{"formula": "La3GaI3", "sg": "I4132", "xc": "r2SCAN+rVV10", "L* (CIELAB colour)": 58, "a* coordinate in CIELAB color space": 2, "b*": 4, "CIE 1976 a,b chroma": 4}